Calculated properties

lithium thiogallate, (11-20) thin film, thickness t ≈ 8 Å (ordered-cell indices), Te substitution at the outermost S sites; PBE0@PBE; calculated E$_{g}$: 3.39 eV
VO2, (100) film, about 9 Å thick, with Se for the outermost O; DFT-PBE; average DOS within approximately ±0.2 eV of the Fermi level: 0.461 states/eV per atom; spin polarisation in the vicinity of the Fermi level: 71.69 %; maximum spin magnetic moment on a single atom: 1.143 μ_B
ordered Bi$_{2}$Se$_{0.5}$S$_{2.5}$ in Pm, monoclinic, atomically thin sheet, 3-layer stack; r2SCAN+D4; cleavage energy E$_{cl}$: 0.24 J/m^2
rutile tin dioxide(100) slab in P4$_{2}$/mnm, tetragonal, 4.8 Å thick; DFT-HSE06; EA: 5.92 eV; vs expt.: SnO2 (P42/mnm): electron affinity 4.8 eV
cubic cadmium selenide in F-43m, cubic, neutral Cd-site vacancy, 32-atom simulation cell; DFT-PBE; calculated largest energy gap near the Fermi level: 0.676 eV; calculated energy of the lowest unoccupied state relative to the highest occupied state: 0.000 eV; vs expt.: undoped CdSe (zinc blende, F-43m): band gap 1.71 eV
hafnium zirconium carbide Hf$_{5}$ZrC$_{6}$ in C2/m, monoclinic, neutral C-site vacancy (next to 4 Hf and 2 Zr), 24-atom simulation cell; optB88-vdW; average DOS within approximately ±0.4 eV of the Fermi level: 0.206 states/eV per atom
germanium antimonide(001) slab in Fm-3m, cubic, 14.3 Å thick; DFT-PBEsol; average nearest-neighbour interatomic distance: 2.772 Å; slab thickness between the outermost nuclei: 11.38 Å; minimum atomic pair distance r$_{min}$: 2.726 Å
intermetallic NaSn$_{2}$(100) slab in Fmmm, orthorhombic, 11.6 Å thick; DFT-PBEsol; surface energy σ: 0.32 J/m^2
HfSi$_{3}$C$_{4}$ in P3m1, trigonal; PET-OMat-S (machine-learned potential); volume per atom: 11.9 A^3/atom
sodium thioantimonate(001) slab in I-43m, cubic, 7.1 Å thick; HSE06@PBE; IP: 7.16 eV
intermetallic NiAg(11-20) slab in P-6m2, hexagonal, 8.1 Å thick; DFT-r2SCAN; surface energy σ: 1.09 J/m^2
ordered Hf$_{0.5}$Zr$_{0.5}$S$_{3}$ in Pm, monoclinic; PBE0@PBE; calculated minimum direct band gap: 2.778 eV
MoTaS$_{2}$Se$_{2}$ in P3m1, trigonal, neutral S-site vacancy (next to 3 Ta), 24-atom supercell, referenced to the pure elements; PBE+D3(BJ); defect formation energy: 3.40 eV
SiGe in Pmma, P substituting for Si, 1 in 16; DFT-PBEsol; substitution energy: 0.38 eV
body-centered cubic lithium; DFT-r2SCAN; average DOS within approximately ±0.4 eV of the Fermi level: 0.439 states/eV per atom
alpha-CdSO4 in Pmn21, (100) surface, 13.2 Å film; DFT-PBE; EA: 4.82 eV